Calculated properties

r²SCAN gives Mg2NiCu3 (R-3m) a formation energy from the elements of -0.14 eV atom⁻¹.
optPBE-vdW gives K1 P1 Rb2 (Fm-3m) a formation energy from the elements of -0.21 eV atom⁻¹.
PET-OMAD-S (machine-learned potential) predicts that Al1 As1 B1 N1 (R3m) has a formation energy from the elements of -0.61 eV atom⁻¹.
PET-OMAD-S (machine-learned potential) gives TaCuZn2 (P4/mmm) a formation energy from the elements of -0.06 eV atom⁻¹.
optB88-vdW predicts that Ca2 Cu1 Pt3 (R-3m) (remark: doubtful: it includes the strain energy of another functional's geometry) has a formation energy from the elements of -0.89 eV atom⁻¹.
r²SCAN gives HfN (P63/mmc) a formation energy from the elements of -1.86 eV atom⁻¹. As measured, HfN (B1, Fm-3m) has a formation enthalpy of -88.2 kcal/mol (298 K).
LDA gives titanium trisulfide (TiS3) (P2_1/m) (remark: doubtful: it includes the strain energy of another functional's geometry) a formation energy from the elements of -1.19 eV atom⁻¹.
MACE-MPA-0 (machine-learned potential) gives Ag2 Eu1 Ga1 Ge1 (I4mm) a formation energy from the elements of -0.37 eV atom⁻¹.
PET-OMAD-S (machine-learned potential) predicts that HfNbTi2N4 (Cmmm) has a formation energy from the elements of -1.75 eV atom⁻¹.
WC gives C3 Ta2 Ti1 (Immm) a formation energy from the elements of -0.87 eV atom⁻¹.
MACE-MPA-0 (machine-learned potential) predicts that MnFeNi10 (C2/m) has a formation energy from the elements of -0.07 eV atom⁻¹.
HSE06 predicts that Au2 Ti3 Zr3 (R32) (remark: doubtful: it includes the strain energy of another functional's geometry) has a formation energy from the elements of -0.32 eV atom⁻¹.
PET-OMat-S (machine-learned potential) gives La2 Pt1 (I4/mcm) a formation energy from the elements of -0.77 eV atom⁻¹.
PBEsol gives Cu2 In1 O6 Sb1 (R3) a formation energy from the elements of -1.08 eV atom⁻¹.
HSE06 gives SrCaMg4Ga2Sn2 (Amm2) a formation energy from the elements of -0.42 eV atom⁻¹.
r²SCAN gives Rb2HfF6 (Fm-3m) a formation energy from the elements of -3.70 eV atom⁻¹.